hybrid DFT (HSE06) run on NiO2F (space group C2221) finished: formation energy = -0.64 eV per atom